[HSE06] Li₂BaTcCl₈ (P1̄): calculated E_gap = 2.99 eV
[HSE06] YO (Pmmn): calculated E_gap = 0.49 eV
[HSE06] KTlCdSe₂ (C2/m): calculated E_gap = 1.95 eV
[r2SCAN] Sr2ZnZrS5 (Cmc21): calculated E_gap = 1.21 eV
[r2SCAN] BaAu₆Al (P4/mmm): calculated E_gap = 0.00 eV
[HSE06] Zn₂SnGeN₄ (I4̄): calculated E_gap = 2.03 eV
[r2SCAN] RbCeON (R3m): calculated E_gap = 1.78 eV
[r2SCAN+rVV10] Sc4Bi2SbSe (P2/m): calculated E_gap = 0.00 eV